NbO2Sc6Ta (Fm-3m) was studied in LDA, where its calculated energy gap equals 0.00 eV.

Within r²SCAN, MnPd2Pb (Fm-3m) is found to have a formation energy from the elements of -0.33 eV/atom.